1. Sc4AsSe3 in I4/mmm: r2SCAN+rVV10 equilibrium crystal shape (ECS) elongation 1, flatness of the equilibrium crystal shape 1.01, mean surface energy of the equilibrium morphology 0.74 J/m2, nanoparticle formation energy (size 5 nm) -1.679 eV per atom, Wadell sphericity of the Wulff polyhedron 0.81, proportion of the equilibrium crystal habit covered by {001} faces 33 %
2. Zn7Au9CuMg3 in Pmmm: r2SCAN meta-GGA mass density 12.41 g/cm3, formation energy ΔEcp relative to the most competing phases 12 meV/atom, crystal binding energy relative to isolated atoms 2.83 eV per atom, DOS at EF 0.23 per eV per atom
3. GdAs23Te12Se24 in Cm: r2SCAN+rVV10 ΔHf -0.17 eV per atom
4. MnCs2Se2 in P42/m: r2SCAN+rVV10 shear modulus μ 5 GPa, Young modulus 12 GPa
5. Pt3Y2La3 in P63/mcm: r2SCAN meta-GGA magnetic moment 0.00 μB per atom
6. DySF in P4/nmm: the study of doping limits (r2SCAN+rVV10, against HSE06's band edges) EF − EV at the p-type doping limit -0.12 eV, EC − EF at the n-type doping limit -1.41 eV, larger of the n-type and p-type doping limits -0.12 eV
7. GaZn2PN4 in Pm: r2SCAN meta-GGA average volume per atom 10.7 Å³/atom
8. BiTi2As in P63/mmc: r2SCAN meta-GGA ΔHf -0.68 eV per atom